crystal  space group  case  theory  remark  result
(001)-oriented B1 plutonium antimonide surface  -  d_slab = 9.2 Å  DFT-PBEsol  -  average nearest-neighbor distance ⟨d_NN⟩ 3.044 Å; vertical distance between the film's topmost and bottommost nuclei 6.290 Å; shortest interatomic distance 3.008 Å
(11-20)-oriented calcium nitride bromide surface  #166  d_slab = 3.7 Å  DFT (r2SCAN)  -  average nearest-neighbor distance ⟨d_NN⟩ 2.402 Å; vertical distance between the film's topmost and bottommost nuclei 2.549 Å; shortest interatomic distance 2.205 Å
(010)-oriented SrLaAuSTe2 surface  #63  d_slab = 21.6 Å  hybrid DFT (HSE06)  -  average nearest-neighbor distance ⟨d_NN⟩ 2.786 Å; vertical distance between the film's topmost and bottommost nuclei 19.84 Å; shortest interatomic distance 2.632 Å
(100)-oriented AuGa surface  #62  d_slab = 9.1 Å  DFT (r2SCAN)  -  average nearest-neighbor distance ⟨d_NN⟩ 2.577 Å; vertical distance between the film's topmost and bottommost nuclei 7.961 Å; shortest interatomic distance 2.551 Å
(001)-oriented VPd2NiGe2 surface  #115  d_slab = 13.3 Å  DFT-PBEsol  -  average nearest-neighbor distance ⟨d_NN⟩ 2.505 Å; vertical distance between the film's topmost and bottommost nuclei 10.85 Å; shortest interatomic distance 2.471 Å
(10-10)-oriented C14 TiZn2 surface  -  d_slab = 8.6 Å  DFT-PBEsol  -  average nearest-neighbor distance ⟨d_NN⟩ 2.556 Å; vertical distance between the film's topmost and bottommost nuclei 7.552 Å; shortest interatomic distance 2.378 Å
(11-20)-oriented NdAl2Ge2 surface  #164  d_slab = 6.3 Å  DFT-PBEsol  -  average nearest-neighbor distance ⟨d_NN⟩ 2.622 Å; vertical distance between the film's topmost and bottommost nuclei 4.579 Å; shortest interatomic distance 2.510 Å
(100)-oriented copper germanium sulphide surface  #44  d_slab = 3.7 Å  DFT (r2SCAN)  -  average nearest-neighbor distance ⟨d_NN⟩ 2.178 Å; vertical distance between the film's topmost and bottommost nuclei 2.380 Å; shortest interatomic distance 2.151 Å
MnCoSe2  P-4m2  sheet, 3 layers  rVV10  doubtful  average nearest-neighbor distance ⟨d_NN⟩ 2.387 Å; height difference Δz between the highest and lowest atoms 14.10 Å; mean interlayer distance 5.583 Å
(001)-oriented La4Zn2O surface  #139  d_slab = 14.6 Å  DFT (r2SCAN)  -  average nearest-neighbor distance ⟨d_NN⟩ 2.666 Å; vertical distance between the film's topmost and bottommost nuclei 12.25 Å; shortest interatomic distance 2.384 Å
(100)-oriented Ag2Te2Se surface  #12  d_slab = 10.4 Å  DFT-PBEsol  -  average nearest-neighbor distance ⟨d_NN⟩ 2.626 Å; vertical distance between the film's topmost and bottommost nuclei 8.064 Å; shortest interatomic distance 2.530 Å
(10-10)-oriented Ti6GeSi2 surface  #189  d_slab = 17.8 Å  DFT (r2SCAN)  -  average nearest-neighbor distance ⟨d_NN⟩ 2.584 Å; vertical distance between the film's topmost and bottommost nuclei 16.32 Å; shortest interatomic distance 2.512 Å